First-principles data

Pmc21 AlGaN2(100) [wurtzite (11-20)] on P63/mmc CuAlO2(11-20) | r2SCAN+rVV10 | ideal work of separation (W_sep): 2.15 J/m2 | shortest nearest-neighbor distance across the interface: 1.86 angstrom | interface dipole Δ: 0.540 eV
film of LiZnP (110) on Si (110) | r2SCAN+rVV10 | ideal work of separation (W_sep): 2.27 J/m2 | shortest nearest-neighbor distance across the interface: 2.31 angstrom | interface dipole Δ: -1.24 eV